Simulation summary

DFT (r2SCAN) predicts that rhombohedral RbCsSBr3I3 (space group No. 160) (remark: doubtful: it includes the strain energy of another functional's geometry) has a formation energy referenced to the R3m phases of Cs2SBr3I3 and Rb2SBr3I3 of 0.941 meV per atom.